transition-state theory on rev-vdW-DF2//r²SCAN+rVV10 run on TiN(100) (clean surface), reaction [C4H10O3Si]H* + Ru(EtCp)2 → [C4H10O3Si]Ru(EtCp)* + EtCpH (Ru(EtCp)2 = bis(ethylcyclopentadienyl)ruthenium) at a full inhibitor layer of butyltrihydroxysilane (bound by Si(nBu)(OH)3 → SiC4H11O3* + ½ H2; 5.6 per nm²), lateral cell area 1.78 nm², under 10 Pa of gas (remark: not checked against measurements; from a constrained structure, not a true saddle; with estimated vibrations) finished: log10 of the reaction probability per collision (250 °C) = -86.0
transition-state theory on optB88-vdW//r²SCAN+rVV10 run on bare tungsten(110), reaction Mo(MeCp)(CO)2(NO) → O* + C8H7MoNO2* (Mo(MeCp)(CO)2(NO) = dicarbonyl(methylcyclopentadienyl)(nitrosyl)molybdenum) at a full inhibitor layer of (dimethylamino)trimethylsilane (bound by SiMe3(NMe2) → SiC5H14N* + ½ H2; 2.0 per nm²), less one molecule per cell,, lateral cell area 1.48 nm², under 10 Pa of gas (remark: not checked against measurements; an upper limit; with estimated vibrations) finished: log10 of the reaction probability per collision (250 °C) = 0.0
transition-state theory with Eckart tunneling on ωB97M-V//ωB97X-D3(BJ) run on gas-phase silylation reaction Ta(N(CH3)2)5 + SiH4 → Ta(N(CH3)2)4(SiH3) + HN(CH3)2 (remark: not checked against measurements) finished: log10 of the reaction probability per collision (100 °C, high-pressure limit) = -22.0, log10 of the reaction probability per collision (200 °C, high-pressure limit) = -18.4, log10 of the reaction probability per collision (300 °C, high-pressure limit) = -15.9, log10 of the reaction probability per collision (400 °C, high-pressure limit) = -14.2
transition-state theory with Eckart tunneling on ωB97M-V//ωB97X-D3(BJ) run on SiH2Cl2 + Zn(C2H5)2 → SiH2ClCH2CH3 + Zn(C2H5)Cl (gas-phase ligand exchange) (remark: not checked against measurements) finished: log10 of the reaction probability per collision (100 °C, high-pressure limit) = -17.2, log10 of the reaction probability per collision (200 °C, high-pressure limit) = -14.8, log10 of the reaction probability per collision (300 °C, high-pressure limit) = -13.3, log10 of the reaction probability per collision (400 °C, high-pressure limit) = -12.1
transition-state theory on rev-vdW-DF2//r²SCAN+rVV10 run on bare molybdenum(110), reaction C6H17N2Si* + H2O → SiMe2(NMe2)2 + OH* at a full inhibitor layer of bis(dimethylamino)dimethylsilane (bound by SiMe2(NMe2)2 → SiC6H17N2* + ½ H2; 2.0 per nm²), lateral cell area 1.54 nm², under 10 Pa of gas (remark: r2SCAN+rVV10 missed its lab check on layers' densities and losses) finished: log10 of the reaction probability per collision (250 °C) = -7.2
transition-state theory on optB88-vdW//r²SCAN+rVV10 run on amorphous TiO2 with 4.1×10¹⁴ OH/cm², reaction C4H10O3P* + H2 → BuPO3H2 + H* at a full inhibitor layer of butylphosphonic acid (bound by BuPO3H2 + OH* → PC4H10O3* + H2O; 3.4 per nm²), lateral cell area 1.46 nm², under 10 Pa of gas (remark: r2SCAN+rVV10 missed its lab check on layers' densities and losses; a lower path may exist; no saddle was found; one patch of a glass that a learned potential made) finished: log10 of the reaction probability per collision (250 °C) = -29.1
transition-state theory on r²SCAN+rVV10 run on bare WC(0001), ending in W, reaction HfCl4 → HfCl3* + Cl*, lateral cell area 0.88 nm², under 10 Pa of gas (remark: this method missed its lab check on sticking probabilities; a higher saddle may lie on the way; a lower, reacted state exists; an upper limit; no saddle was found) finished: log10 of the reaction probability per collision (250 °C) = 0.0
transition-state theory with Eckart tunneling on ωB97M-V//ωB97X-D3(BJ) run on the gas-phase abstraction Zn(C2H5)2 + CH3 → Zn(CH3CH)(C2H5) + CH4 finished: log10 of the reaction probability per collision (100 °C, high-pressure limit) = -8.9, log10 of the reaction probability per collision (200 °C, high-pressure limit) = -7.9, log10 of the reaction probability per collision (300 °C, high-pressure limit) = -7.2, log10 of the reaction probability per collision (400 °C, high-pressure limit) = -6.7
transition-state theory with Eckart tunneling on ωB97M-V//ωB97X-D3(BJ) run on the gas-phase ligand exchange MoF6 + Al(N(CH3)2)3 → Mo(N(CH3)2)F5 + Al(N(CH3)2)2F (remark: not checked against measurements; overstated, as the saddle lies below the reactants) finished: log10 of the reaction probability per collision (100 °C, high-pressure limit) = -4.4, log10 of the reaction probability per collision (200 °C, high-pressure limit) = -4.6, log10 of the reaction probability per collision (300 °C, high-pressure limit) = -4.7, log10 of the reaction probability per collision (400 °C, high-pressure limit) = -4.7
transition-state theory on rev-vdW-DF2//r²SCAN+rVV10 run on amorphous SiO2 with 4.1 OH per nm², reaction O-H* + SiMe2(nOct)(NMe2) → O-SiMe2(nOct)* + HNMe2 (SiMe2(nOct)(NMe2) = (dimethylamino)dimethyl(octyl)silane), 2.90 nm² cell, gas at 10 Pa (remark: this method missed its lab check on sticking probabilities; a lower path may exist; no saddle was found; one patch of a glass that a learned potential made; the slab has a lower form) finished: log10 of the reaction probability per collision (250 °C) = -4.0
transition-state theory with Eckart tunneling on ωB97M-V//ωB97X-D3(BJ) (ωB97X-V for some structures) run on gas-phase reaction MoOCl4 + cyclo[CH2SiH2CH2SiH2] → MoO(CH2SiH2CH2SiH2Cl)Cl3, second reactant: a molecular model of a carbosilane ring of two Si; surface modeled: a low-k organosilicate (remark: not checked against measurements) finished: log10 of the reaction probability per collision (100 °C, high-pressure limit) = -20.8, log10 of the reaction probability per collision (200 °C, high-pressure limit) = -17.6, log10 of the reaction probability per collision (300 °C, high-pressure limit) = -15.5, log10 of the reaction probability per collision (400 °C, high-pressure limit) = -14.0
transition-state theory on r²SCAN+rVV10 run on Cu2O(100) model of the Cu native oxide, with 5.6 bridging OH sites per nm², reaction Ru(PhEt)(Et-chd) → Ru(PhEt)* + Et-chd (Ru(PhEt)(Et-chd) = (1-ethyl-1,4-cyclohexadiene)(ethylbenzene)ruthenium), lateral cell area 1.43 nm², under 10 Pa of gas (remark: this method missed its lab check on sticking probabilities; a higher saddle may lie on the way; a lower path may exist; with estimated vibrations) finished: log10 of the reaction probability per collision (250 °C) = -19.2
transition-state theory on optB88-vdW//r²SCAN+rVV10 run on Co native oxide surface model: wurtzite CoO(0001), 5.7 OH/nm², all bridging, reaction [C4H9S]* + MoCl5 → Cl* + [C4H9S]MoCl4 at a full inhibitor layer of butanethiol (bound by BuSH + OH* → C4H9S* + H2O; 5.7 per nm²), less one molecule per cell,, lateral cell area 1.40 nm², under 10 Pa of gas (remark: not checked against measurements; from a constrained structure, not a true saddle; its electronic state is in doubt; the top may be a constrained point on the way into the layer; this method nearly closes the oxide's gap; with estimated vibrations) finished: log10 of the reaction probability per collision (400 °C) = -7.0
transition-state theory with Eckart tunneling on ωB97M-V//ωB97X-D3(BJ) run on gas-phase reaction Al(CH3CH(CH3)O)(CH3)2 + SiH(OSiH3)3 → AlH(CH3CH(CH3)O)(CH3) + Si(CH3)(OSiH3)3, second reactant: a molecular model of a hydride; surface modeled: silica (remark: not checked against measurements) finished: log10 of the reaction probability per collision (100 °C, high-pressure limit) = -21.1, log10 of the reaction probability per collision (200 °C, high-pressure limit) = -18.4, log10 of the reaction probability per collision (300 °C, high-pressure limit) = -16.5, log10 of the reaction probability per collision (400 °C, high-pressure limit) = -15.2
transition-state theory with Eckart tunneling on ωB97M-V//ωB97X-D3(BJ) run on gas-phase oxidative addition Ir(MeCp) + NH3 → IrH(MeCp)(NH2) (remark: this method missed its lab check on rates; in ωB97M-V at 300 °C it's limited by collisions, so only an upper bound; needs a change of spin, so may be far slower; overstated, as the saddle lies below the reactants; may be far slower at low pressure; strong spin-orbit coupling is left out) finished: log10 of the reaction probability per collision (100 °C, triplet path, high-pressure limit) = 0.0, log10 of the reaction probability per collision (200 °C, triplet path, high-pressure limit) = 0.0, log10 of the reaction probability per collision (300 °C, triplet path, high-pressure limit) = 0.0, log10 of the reaction probability per collision (400 °C, triplet path, high-pressure limit) = -0.1
transition-state theory with Eckart tunneling on ωB97M-V//ωB97X-D3(BJ) run on gas-phase reaction NH3 + cyclo[NHSiH2NHSiH2] → NH2SiH2NHSiH2NH2, second reactant: a molecular model of a silazane ring of two Si; surface modeled: silicon nitride (remark: not checked against measurements; a structure keeps a stray imaginary mode) finished: log10 of the reaction probability per collision (100 °C, high-pressure limit) = -13.3, log10 of the reaction probability per collision (200 °C, high-pressure limit) = -11.5, log10 of the reaction probability per collision (300 °C, high-pressure limit) = -10.2, log10 of the reaction probability per collision (400 °C, high-pressure limit) = -9.3
transition-state theory on rev-vdW-DF2//r²SCAN+rVV10 run on bare Ru(0001), reaction Ru(EtCp)2 → C14H17Ru* + H* (by C-H scission; Ru(EtCp)2 = bis(ethylcyclopentadienyl)ruthenium) at a full inhibitor layer of chlorotrimethylsilane (bound by SiMe3Cl → SiC3H8Cl* + ½ H2; 1.9 per nm²), 1.57 nm² cell, gas at 10 Pa (remark: not checked against measurements; an unconfirmed saddle; other bonds change too; the inhibitors move aside, over an unknown barrier; with estimated vibrations) finished: log10 of the reaction probability per collision (250 °C) = 0.0
transition-state theory with Eckart tunneling on ωB97M-V//ωB97X-D3(BJ) run on silylation channel of the gas-phase RhCl(PF3)2 + SiH2Cl2 reaction leading to Rh(SiHCl2)(PF3)2 + HCl (remark: not checked against measurements; overstated, as the saddle lies below the reactants) finished: log10 of the reaction probability per collision (100 °C, high-pressure limit) = -5.2, log10 of the reaction probability per collision (200 °C, high-pressure limit) = -5.3, log10 of the reaction probability per collision (300 °C, high-pressure limit) = -5.3, log10 of the reaction probability per collision (400 °C, high-pressure limit) = -5.3
transition-state theory with Eckart tunneling on ωB97M-V//ωB97X-D3(BJ) run on gas-phase ligand exchange MoHCp(CO)3 + AlH3 → MoH2(CO)3 + AlH2Cp (remark: not checked against measurements; in ωB97M-V at 300 °C it's limited by the products' separation, so only an upper bound; a species has a lower, rearranged form) finished: log10 of the reaction probability per collision (100 °C, high-pressure limit) = -32.3, log10 of the reaction probability per collision (200 °C, high-pressure limit) = -24.9, log10 of the reaction probability per collision (300 °C, high-pressure limit) = -20.1, log10 of the reaction probability per collision (400 °C, high-pressure limit) = -16.8
transition-state theory with Eckart tunneling on ωB97M-V//ωB97X-D3(BJ) run on silylation channel of the gas-phase HfF4 + SiH4 reaction leading to Hf(SiH3)F3 + HF (remark: not checked against measurements) finished: log10 of the reaction probability per collision (100 °C, high-pressure limit) = -31.3, log10 of the reaction probability per collision (200 °C, high-pressure limit) = -25.2, log10 of the reaction probability per collision (300 °C, high-pressure limit) = -21.3, log10 of the reaction probability per collision (400 °C, high-pressure limit) = -18.5
transition-state theory on ωB97M-V//r²SCAN+rVV10 run on amorphous Al2O3 with 7.2×10¹⁴ OH/cm², reaction Mo(CO)6 → Mo(CO)5* + CO at a full inhibitor layer of iodoethane (bound by EtI + H* → C2H5* + HI; 4.5 per nm²), lateral cell area 1.11 nm², under 10 Pa of gas (remark: not checked against measurements; no saddle was found; one patch of a glass that a learned potential made; the products lie above the transition state; the slab has a lower form; with estimated vibrations) finished: log10 of the reaction probability per collision (250 °C) = -16.1
transition-state theory with Eckart tunneling on ωB97M-V//ωB97X-D3(BJ) run on gas-phase addition of SiH4 to OsO4 to form OsO2(SiH3O)(OH) (remark: not checked against measurements; may be far slower at low pressure) finished: log10 of the reaction probability per collision (100 °C, high-pressure limit) = -13.5, log10 of the reaction probability per collision (200 °C, high-pressure limit) = -11.3, log10 of the reaction probability per collision (300 °C, high-pressure limit) = -9.9, log10 of the reaction probability per collision (400 °C, high-pressure limit) = -8.8
transition-state theory on optB88-vdW//r²SCAN+rVV10 run on hydroxylated monoclinic ZrO2 (-111) surface with a bridging OH density of 4.5 nm⁻², reaction O-H* + Ru(EtCp)2 → O-Ru(EtCp)* + EtCpH (Ru(EtCp)2 = bis(ethylcyclopentadienyl)ruthenium) at a full inhibitor layer of acetylacetone (enol) (bound by Hacac + OH* → C5H7O2* + H2O; 3.0 per nm²), less one molecule per cell,, lateral cell area 1.33 nm², under 10 Pa of gas (remark: not checked against measurements; no saddle was found; the products lie above the transition state; the reference layer relaxed to a lower form; with estimated vibrations) finished: log10 of the reaction probability per collision (250 °C) = -13.7
transition-state theory on optB88-vdW//r²SCAN+rVV10 run on amorphous Ta2O5 with 4.7×10¹⁴ OH/cm², reaction O-H* + Hf(OiPr)4 → O-Hf(OiPr)3* + iPrOH (Hf(OiPr)4 = tetraisopropoxohafnium), lateral cell area 1.27 nm², under 10 Pa of gas (remark: r2SCAN+rVV10 missed its lab check on sticking probabilities; an upper limit; no saddle was found; one patch of a glass that a learned potential made; the path is probably at a poor site; the slab has a lower form) finished: log10 of the reaction probability per collision (250 °C) = 0.0